Simulation summary

Task: estimate the rVV10 result for niobium tungsten selenide (NbWSe4) [#10].
Answer: average distance from the Se site to its 3 nearest neighbors 2.613 Å

Task: estimate the SevenNet-l3i5 (machine-learned potential) result for Fe2GdMn2Si4Y [#21].
Answer: Voigt–Reuss–Hill shear modulus 58.07 GPa, Young's modulus (Voigt–Reuss–Hill average) 151.5 GPa, Γ-point frequency of the computational cell's topmost phonon branch 367.2 cm⁻¹, enthalpy of mixing ΔH_mix from the I-4m2 end members YMnFeSi2 and GdMnFeSi2 -0.135 meV per atom, Poisson's ratio (Voigt–Reuss–Hill average) 0.304 and longitudinal sound speed in the polycrystalline material 5.774 km/s

Task: estimate the HSE06 hybrid DFT result for AgAlSnS4 [I-4].
Answer: calculated band gap 2.79 eV

Q: What does HSE06 hybrid DFT give for W2NbMo5 [C2/m]?
A: The mean atomic volume is 15.8 Å³ per atom.

Task: estimate the HSE06 hybrid DFT result for SrTiPd2Al intermetallic [#119].
Answer: mean atomic volume 20.5 Å³ per atom

Task: estimate the DFT-LDA result for Na3ScCl6 [R-3].
Answer: calculated band gap 4.04 eV

Task: estimate the HISS result for HgNa2SiTe4 [#121].
Answer: bulk modulus 27 GPa

Q: What does MACE-MPA-0+D3(BJ) (machine-learned potential) give for In2O8SnTe [#65] (under 2 GPa pressure) (remark: without LO-TO splitting)?
A: The maximum zone-center phonon frequency (no LO-TO splitting) is 732 cm⁻¹.

Task: estimate the DFT (PBEsol) result for VInF3 [Pm-3m].
Answer: mean atomic volume 14.2 Å³ per atom

Q: What does r2SCAN meta-GGA give for barium calcium magnesium telluride (BaCaMgTe3) [#63] (+1.5% biaxial strain parallel to (100)) (remark: without LO-TO splitting)?
A: The maximum zone-center phonon frequency (no LO-TO splitting) is 278 cm⁻¹.

Task: estimate the HSE06 hybrid DFT result for Ba2AlTaO6 (barium aluminum tantalate) [#225].
Answer: heat of formation -3.11 eV/atom

Task: estimate the DFT (PBEsol) result for Au2Cu3In intermetallic [#189] (remark: without LO-TO splitting).
Answer: maximum zone-center phonon frequency (no LO-TO splitting) 209 cm⁻¹

Q: What does HSE06 hybrid DFT give for AgBaBrI2 [#5]?
A: The mean atomic volume is 40.0 Å³ per atom.

Q: What does WC give for Zn2PS4 [I-42m]?
A: The mean atomic volume is 19.8 Å³ per atom.

Q: What does MN15-L give for AsGaInSb [#160]?
A: The electronic density of states near the Fermi level (within about 0.2 eV) is 0.034 states/eV per atom.

Task: estimate the AM05 result for MnPtNi4 [Cmmm].
Answer: net magnetic moment μ 1.03 Bohr magnetons per atom

Q: What does PET-OMAD-S (machine-learned potential) give for potassium lithium cadmium selenide (KLiCdSe2) [#119]?
A: The mean atomic volume is 25.1 Å³ per atom.

Q: What does MS2 give for ThCr2Si2-type As2Rh2Sr (uniaxial [001] strain of +2.4%)?
A: The calculated band gap is 0.00 eV.

Task: estimate the r2SCAN meta-GGA result for Al4N2PAs [Pm].
Answer: electronic density of states near the Fermi level (within about 0.2 eV) 0.059 states/eV per atom

Q: What does r2SCAN meta-GGA give for lanthanum molybdenum nitride (LaMoN3) [#40]?
A: The lowest zone-center optical phonon frequency (negative if imaginary) is 33.93 cm⁻¹.

Task: estimate the r²SCAN+D3(BJ)-ATM result for Br2Cl2Cs2I2S [#69].
Answer: orientationally averaged effective hole mass (harmonic average) 0.341 m_0

Q: What does r2SCAN meta-GGA give for aluminum tin telluride (Al2SnTe) [#122] (remark: doubtful)?
A: The electron band mass is 0.33 m_0.

Task: estimate the r2SCAN meta-GGA result for Hf2Pb2CGe3 [Pmm2].
Answer: lowest zone-center optical phonon frequency (negative if imaginary) -86.92 cm⁻¹

Task: estimate the DFT (PBEsol) result for LaZrCo2Ga2 intermetallic [#164] (remark: without LO-TO splitting).
Answer: maximum zone-center phonon frequency (no LO-TO splitting) 220 cm⁻¹